First-principles data

According to DFT-r2SCAN, hexagonal MgCuP (space group P-62m) has a 400–700 nm absorption cross section per volume of a sphere in water in the small-particle limit of 4.6 μm²/μm³ and a 700–1350 nm absorption cross section per volume of a sphere in water in the small-particle limit of 0.28 μm²/μm³.

According to r²SCAN+rVV10, rhombohedral H3SI (space group R3m) has a computed smallest direct gap of 4.11 eV and a computed band gap with SOC of 3.78 eV.

At the r²SCAN+rVV10 level, monoclinic CsPuGeSe3 (space group P2_1/m) shows a valence band effective density of states Nv at 300 K of 3.3e+20 cm^-3, an energy offset ΔE to the next same-spin valence band of 0.00 eV and a magnitude of the VBM offset between spin channels of 0.71 eV.

At the DFT-r2SCAN level, HgCrIO6 (space group P312) shows a Hg 5d orbital occupancy per atom of 9.9, an occupied Hg 5d band centre relative to the VBM of -5.49 eV, a Cr 3d orbital occupancy per atom of 4.0, an occupied Cr 3d band centre relative to the VBM of -2.01 eV, an I 5p orbital occupancy per atom of 1.5 and an occupied I 5p band centre relative to the VBM of -7.44 eV.

At the DFT-r2SCAN level, orthorhombic U3PuN4 (space group Cmmm) shows a local magnetic moment on Pu of 4.33 Bohr magnetons.

According to DFT-r2SCAN, tetragonal ThCu4Si3 (space group P4/mmm) has a Th 6d orbital occupancy per atom of 3.1, an occupied Th 6d band center relative to the Fermi level of -3.15 eV, a Th 5f orbital occupancy per atom of 0.5, an occupied Th 5f band center relative to the Fermi level of -2.16 eV, a Cu 3d orbital occupancy per atom of 9.7 and an occupied Cu 3d band center relative to the Fermi level of -3.62 eV.

At the DFT-r2SCAN level, SrY2F8 (space group C2) shows an electron effective mass along the b axis of 1.7 mₑ, an effective mass of electrons at an angle of 2° to the crystallographic a axis of 2.2 mₑ and an electron mass 2° off the ab-plane normal of 9.0 mₑ.

At the DFT-r2SCAN level, cubic Rb2NaErF6 (space group Fm-3m) shows an elastic modulus c11 of 84.3 GPa, an elastic modulus c12 of 21.1 GPa and an elastic modulus c44 of 19.9 GPa.

At the DFT-r2SCAN level, hexagonal CaPd2Cu3 (space group P6/mmm) shows a Pd 4d orbital occupancy per atom of 9.6, an occupied Pd 4d band center relative to the Fermi level of -2.82 eV, a Cu 3d orbital occupancy per atom of 9.8 and an occupied Cu 3d band center relative to the Fermi level of -2.62 eV.

At the r²SCAN+rVV10 level, rhombohedral C12H18MoN6O3 (space group R-3) shows an EFG tensor eigenvalue Vzz for Mo of 11.3 ×10²¹ V/m², a Mo quadrupolar asymmetry parameter ηQ of 0.00, a magnitude of the Mo quadrupole coupling constant of 5.99 MHz, a highest nuclear quadrupole resonance frequency of molybdenum of 1.80 MHz, an EFG tensor eigenvalue Vzz for O of 2.78 ×10²¹ V/m² and an O quadrupolar asymmetry parameter ηQ of 0.24.

According to r²SCAN + spin-orbit coupling, RbLiY2Se4 (space group Cmcm) has a VB spin splitting of 0.00 meV, a VB spin-splitting coefficient α of 0.00 eV Å, a conduction-electron spin splitting of 0.00 meV and a spin-splitting parameter α of the conduction band of 0.00 eV Å.

According to DFT-r2SCAN, monoclinic CaRh3O6 (space group P2_1/m) has a minimum Rh–O interatomic distance of 1.92 angstrom and a minimum Ca–O interatomic distance of 2.40 angstrom.